{"formula": "PbCaTeO6", "sg": "P312", "xc": "r²SCAN", "calculated energy band gap [eV]": 2.3}
{"formula": "EuRh2", "sg": "Fd-3m", "case": "-1.2% biaxial strain in the (001) plane", "xc": "WC", "electronic density of states near the Fermi level (within about 0.2 eV) [states/eV per atom]": 2.560, "spin polarisation in the vicinity of the Fermi level [%]": 76.26, "maximum spin magnetic moment on a single atom [Bohr magnetons]": 6.549}
{"formula": "CrAl", "sg": "Fd-3m", "case": "+1.5% biaxial strain in the (110) plane", "xc": "HSE", "calculated lowest direct band-gap energy E_dir [eV]": 1.732, "maximum spin magnetic moment on a single atom [Bohr magnetons]": 3.109}
{"formula": "Pd3W", "sg": "P4/mmm", "xc": "HSE", "electronic density of states near the Fermi level (within about 0.2 eV) [states/eV per atom]": 0.521, "average v_F [10⁵ m/s]": 6.710}